## Y2PdGa [P4/mmm]
MACE-MPA-0 (machine-learned potential) results
lowest optical phonon at the zone centre (negative if imaginary): 81.09 cm⁻¹

## ordered SnS1.5Se0.5 [P-1, #2], biaxial ε∥ = +0.8%, (100) plane
r2SCAN+D3(BJ) results
lowest optical phonon at the zone centre (negative if imaginary): 69.07 cm⁻¹

## MgLa2YN [P4/mmm], on the lattice of MgLa2InN
PBEsol results
lowest optical phonon at the zone centre (negative if imaginary): 74.25 cm⁻¹

## corundum-type V2O3, under uniaxial strain of +2.4% in the [0001] direction, other dimensions fixed
PBEsol results
remark: doubtful
lowest optical phonon at the zone centre (negative if imaginary): 225.5 cm⁻¹